First-principles data

Zr5Se8 (Cm) | r2SCAN+D4 | volume 23.8 Å³/atom
TaMnPt2 (I4/mmm), (102) surface | r²SCAN | surface energy 2.35 J/m2